DFT results

Formula & Symmetry & Case & Method & Remark & Result \\
\hline
gas-phase dissociative electron attachment e⁻ + Zn(allyl)2 → Zn(allyl) + allyl⁻ & - & - & ωB97M-V//ωB97X-D3(BJ) & not checked against measurements & 0 K thermochemical threshold energy 1.87 eV \\
clean RuAl(110) surface after uptake of 4.0 N atoms/nm² & - & simulation cell with a 1.00 nm² cross-section parallel to the surface & r2SCAN+rVV10 & from a provisional projection; r2SCAN+rVV10's magnetism here may be an artefact & mean N-Ru ICOHP (added N bonded to 1 Al and 2 Ru) -5.90 eV; mean N-Ru bond order ICOBI (added N bonded to 1 Al and 2 Ru) 0.92; mean N-Al ICOHP (added N bonded to 1 Al and 2 Ru) -5.35 eV; mean N-Al bond order ICOBI (added N bonded to 1 Al and 2 Ru) 0.60 \\
dried amorphous SiO$_2$ substrate with exposed, strained silicon sites and 1.4 × 10¹⁴ free OH groups per cm² & - & O atom (in C2H3O2; bonded to C) of reacted acetic acid (split into C2H3O2 (on Si) and H (on O)), at a coverage of 0.69/nm² & HSE06 ΔSCF on r2SCAN+rVV10 geometries & its lab check passed, but had no case like this; one small patch, and a learned potential made the glass; the surface is metastable, as it has a lower form; other products may be lower & O 1s core-electron binding energy (CEBE) from the adsorbate-free substrate's vacuum level on a scale anchored to one measured line 538.15 eV; O 1s binding energy shift relative to the substrate peak -0.01 eV \\
the gas-phase dissociative ionization e⁻ + GeH3(NiPr2) → GeH3 + NiPr2⁺ (rearranged) + 2 e⁻ & - & - & PBE0-D3(BJ)//ωB97X-D3(BJ) & not checked against measurements & 0 K thermochemical threshold energy 7.95 eV \\
cubic GaSb & F$\bar{4}$3m & Sb_Ga at the (111) CTB, rotation-type twin, total supercell charge 0 & HSE06 on r2SCAN geometries & not checked against measurements & segregation energy at the site closest to the fault plane (negative = bound) -0.067 eV; segregation energy at the lowest-energy site near the fault (negative = bound) -0.144 eV \\
reaction SiFClBr$_2$(g) + e⁻ → SiClBr$_2$⁺(g) + F(g) + 2e⁻ & - & - & B2GP-PLYP-D3(BJ)//ωB97X-D3(BJ) & not checked against measurements & 0 K thermochemical threshold energy 14.03 eV \\
SiHI$_3$* → SiHI$_2$* + I* on the Si-terminated NbSi$_2$(10$\bar{1}$2) surface & - & - & harmonic transition-state theory on RPBE//rev-vdW-DF2 & an adsorbate has partly split; the barrier may be too low, as DFT didn't follow the whole path & log10 of the forward rate coefficient in s⁻¹ at 200 °C 11.3; log10 of the forward rate coefficient in s⁻¹ at 300 °C 11.5; log10 of the forward rate coefficient in s⁻¹ at 400 °C 11.7 \\
gaseous MoO2(Me-amd)2⁺ & - & doublet, cation of: bis(N,N'-dimethylacetamidinato)dioxomolybdenum & ωB97X-D3(BJ) & - & maximum Hirshfeld spin population on a single O atom 0.01; lowest Hirshfeld spin population on one N,N'-dimethylacetamidinato ligand 0.01; highest Hirshfeld spin population on one N,N'-dimethylacetamidinato ligand 0.98 \\
θ-CuAl2 & I4/mcm & Si on Al's site & r2SCAN & not checked against measurements & minimum principal component of the elastic dipole tensor (positive = expansive) -2.6 eV; intermediate eigenvalue of the elastic dipole tensor (positive for lattice expansion) -1.8 eV; P$_1$ (elastic dipole principal values ordered P$_1$ ≥ P$_2$ ≥ P$_3$, positive for dilatation of the crystal) 0.8 eV \\
C at the (21$\bar{3}$1) twin interface of hcp Ru & - & one segregated atom for every 0.93 nm² of boundary & RPBE & only its sign in r2SCAN was checked against measurements & solute-induced change in the work of separation per solute atom in the Rice-Wang model, lowest-energy site on either fracture surface (negative = embrittling) -0.64 eV \\
unsupported ($\bar{1}$11) nanosheet comprising 6 cationic layers of m-HfO$_2$ (P21/c) & - & no surface passivation, La incorporated on Hf sites of the second cation layer from the top, 2 per 44 Å² cell along with 1 oxygen vacancy & one-shot HSE06 on r2SCAN+rVV10 orbitals and geometries & not checked against measurements; the k-mesh can miss a band edge & IP (surface near the dopants) 6.76 eV; ionisation potential of the surface furthest from the dopants 7.59 eV; E$_{vac}$ − E$_{CBM}$ at the surface near the dopants 2.46 eV; surface electron affinity on the side of the slab furthest from the dopant atoms 3.29 eV; calculated band-gap energy (counting any surface states) 4.3 eV \\
In-Ga-Zn oxide (amorphous, 3:1:1 metal atomic ratio) & - & O atom (neighbours Zn at 1.95 Å (which has 4 O), Zn at 1.96 Å (4 O), Zn at 2.05 Å (4 O), In at 2.23 Å (6 O); 2.9 Å from the defect) at an O vacancy (charge +2; the missing O was bonded to 2 In and 2 Zn; nearest metals In at 2.0 Å, Zn at 2.3 Å, Zn at 2.3 Å, In at 3.0 Å and Zn at 3.4 Å), 1 eV line broadening, absolute energy scale set by the measured peak of ZnO & LAK with a full core hole on r2SCAN geometries & not checked against measurements; a learned potential made the glass; includes a lasting rearrangement of the glass & oxygen K-edge photoabsorption cross section at peak 1 of 4 1.34 Mb; absolute height of the 2nd of 4 peaks in the oxygen K-edge absorption spectrum 0.74 Mb; maximum cross-section of the 3rd of 4 peaks in the O K-edge absorption spectrum 0.40 Mb; O K-edge absorption cross section at the 4th of 4 peaks 0.48 Mb \\
amorphous Al2O3 with 7.2 OH per nm² & - & reaction Mo(CO)6 → Mo(CO)5* + CO at a full inhibitor layer of acetic acid (bound by AcOH + OH* → C2H3O2* + H2O; 5.4 per nm²), 1.11 nm² cell & HSE06-D3(BJ)//r2SCAN+rVV10 & not checked against measurements; a surface atom is drawn up, over an unknown barrier; an unconfirmed saddle; one patch of a glass that a learned potential made; the reference layer relaxed to a lower form; the slab has a lower form & E$_{TS}$ relative to the separated reactants 2.33 eV; ΔE‡ (from the adsorbed state) 2.88 eV \\
wurtzite ZnO with Ca on 41.7% of the cation sites & - & stress-free, one quasi-random Zn28Ca20O48 cell & r2SCAN & not checked against measurements & open-circuit LA velocity along c, v$_L$^D 5.71 km s⁻¹ \\
cleavage of free Al(OH)$_2$⁺ into Al(OH) and OH with the charge remaining on Al(OH) & - & - & ωB97M-V//ωB97X-D3(BJ) & not checked against measurements; a structure keeps a stray imaginary mode & dissociation energy D_0 5.08 eV \\
the Si adatom on Hf/Si-terminated CuAl2-type Hf2Si(101) & - & ideal cut, lowest-energy termination & RPBE & the same calculation in r2SCAN missed its lab check on pure metals' adatoms; this ideal face wouldn't be stable in equilibrium & barrier height for migration along the [$\bar{1}$$\bar{1}$1] direction 2.33 eV; energy barrier to migration at right angles to [$\bar{1}$$\bar{1}$1] 2.55 eV \\
σ-Ta$_2$Al & P4$_2$/mnm & - & rev-vdW-DF2 & - & enthalpy of formation at 298 K (harmonic approximation) -0.234 eV/atom \\
4H-SiC (P63mc) at a substitutional As doping level of 7.6×10²⁰/cm³ (1.56% of C lattice sites) & - & neutral dopants periodically arranged on hexagonal sites (4 Si neighbors, symmetry 3m), undoped lattice constants from r2SCAN, SOC omitted & r2SCAN & not checked against measurements; another form is close in energy, and other methods may prefer it; the Fermi level is uncertain & E$_F$ − E$_C$ 0.302 eV \\
first intermediate in the aqueous oxidation of the Ge-Sn bond of GeF3-SnH3 (a cluster model of GeSn) by H2O2 & - & 3 further explicit waters, etchant at 1 mol/L, multistep oxidation; at this point: with the bond whole & B3LYP-D4/C-PCM & - & germanium–tin separation along the bond to the leaving group 2.933 Å \\
2H-MoTe$_2$ & - & Mo-site As ($\mathrm{As_{Mo}}$) & DD-RSH-CAM & a charge may not be stable; this method missed its lab check & lowest stable charge state -2 e \\
an isolated pair of neutral Sc and W atoms & - & lowest electronic state found, spin-unrestricted & scalar-relativistic CCSD(T) & unlike r2SCAN's & net number of unpaired electrons at 1.6 Å 3 \\
substrate-free ZrO$_2$ film 5 cation layers thick, cut parallel to the (111) plane of the cubic Fm-3m crystal & - & clean surface, symmetry-constrained & LDA on r2SCAN+rVV10 geometries & not checked against measurements & parent-crystal ΔE vs. bulk monoclinic (P21/c) 94.9 meV per cation \\
(0001) face of 4H-SiC with a single OH on every outermost silicon & - & reaction O-H* + HfCl4 → O-HfCl3* + HCl, cell footprint 0.98 nm² & r2SCAN+rVV10 & on the hexagonally stacked one of this polytype's two terraces & length of the new Hf-O bond in the product 1.97 Å \\
orthorhombic antipolar Hf$_{0.5}$Zr$_{0.5}$O$_2$ (space group No. 61, Pbca) containing silicon on 6.25% of its cation sites & - & in-plane lattice fixed to the polar phase's (001) plane at +3% biaxial strain, most stable orientation of this phase, one Hf$_{15}$Zr$_{15}$Si$_2$O$_{64}$ special quasirandom structure & r2SCAN & not checked against measurements & relative energy ΔE (vs. monoclinic film) 140.8 meV per formula unit \\
zinc-blende GaAs & F-43m & vacancy of As, charge +2, spin 1/2, about C3v symmetry, nucleus: Ga with 4 As at 2.45 to 2.46 Å, 7.83 Å from the atom with the most spin, mean of 6 alike & HSE06 & this charge is never the stable one & site spin magnetisation (Voronoi-cell integration) 0.002 electrons; net s-electron spin within the atom's projector augmented-wave sphere 0.001 electrons; p contribution to the site's PAW-sphere spin magnetisation 0.001 electrons \\
monoclinic HfO$_2$ & P2$_1$/c & Hf-site Zr paired with a Hf vacancy ($\mathrm{Zr_{Hf}}$–$\mathrm{V_{Hf}}$), at the global minimum of its migration energy profile & PBEsol & a rival form or path lies close; not checked against measurements & lowest diagonal component of the elastic dipole tensor in its principal axes, for charge state -4 and a Fermi level at the valence band edge (positive if it swells the crystal) 6.9 eV; intermediate principal value of the force dipole tensor (elastic dipole, positive for dilation of the crystal) in the -4 charge state, E$_F$ at the valence band top 8.9 eV; largest principal value of the elastic dipole tensor in charge state -4 with the Fermi level at the VBM (positive for lattice expansion) 24.1 eV \\
Si(CH3)2(OCH(CH2N(CH3)2)(CH3)) adsorbed on Cu(111) & - & - & RPBE//rev-vdW-DF2 & the same calculation in rev-vdW-DF2 missed its lab check & E$_f$ vs. CH$_4$(g), NH$_3$(g), H$_2$O(g), SiH$_4$(g) and H$_2$(g) 6.69 eV \\
gas-phase dissociative ionization e⁻ + Ta(SiMe3)F4 → TaF4 + SiMe3⁺ + 2 e⁻ & - & - & PBE0-D3(BJ)//ωB97X-D3(BJ) & not checked against measurements & 0 K thermochemical threshold energy 8.70 eV \\
F_O in amorphous Ga-Zn oxide (Ga:Zn = 2:1) & - & relative to half a molecule each of F$_2$ and O$_2$, electron chemical potential at the CBM, O site originally bonded to Ga at 1.84, 1.86 and 1.87 Å & HISS & a learned potential made the glass; not checked against measurements; one site in one model; the ion has left its site, so it's more like an interstitial near a neutral vacancy & ΔE$_f$ (charge -1) 0.61 eV \\
gaseous GeCl3(OH)⁺ & - & doublet, cation of: trichloro(hydroxy)germane & ωB97X-D3(BJ) & - & maximum Hirshfeld spin population on a single Cl atom 0.50; Hirshfeld N$_α$ − N$_β$ for the hydroxo ligand 0.00 \\
interstitial oxygen near the interface between amorphous HfO$_2$ and the underlying amorphous InGaZn$_4$O$_7$ & - & 1.2 Å from interface 1 in a-HfO$_2$, bonded to 2 O for q = +2 and to 2 Hf + 1 Zn for q = -2 & HSE06 & one site in one model; a metastable level; the glass itself may hold the carrier; the defect moves or rebonds away from this site; this method missed its lab check & ε(0/-1) − E$_{VBM}$, a-HfO$_2$ 1.93 eV; (0/-1) charge transition level below the CBM of amorphous HfO$_2$ 3.62 eV \\
gas-phase reaction Ti(N(CH3)2)2Cl2 → TiH(N(CH3)2)Cl2 + CH3NCH2 & - & - & ωB97M-V//PBE0-D3(BJ) & this method missed its lab check on main-group barriers; the saddle lies below the separated products & ΔH‡_298 (single step) 197.1 kJ/mol \\